| crystal | functional | remark | result |
|---|---|---|---|
| lone Rh adatom at a step of Nb(110) whose edge runs along a close-packed row | transition-state theory on PBEsol | the same calculation in r2SCAN+rVV10 missed its lab check on barriers | hop frequency per pathway on the terrace at 25 °C 18000 s⁻¹; hop frequency per pathway on the terrace at 100 °C 710000 s⁻¹; hop frequency per pathway on the terrace at 250 °C 4.7e+07 s⁻¹; hop frequency per pathway on the terrace at 400 °C 4.7e+08 s⁻¹ |
| a single Zr adatom at an A step (with a square microfacet) of Pt(111) | transition-state theory on r²SCAN+rVV10 with PBEsol's prefactor | this method missed its lab check on barriers; the adatom is metastable, as it's lower once it enters or rearranges the surface; the slab's magnetism may be an artefact; only a scale, as the barrier is under 3 kT | hop frequency per pathway on the terrace at 400 °C 2.7e+11 s⁻¹ |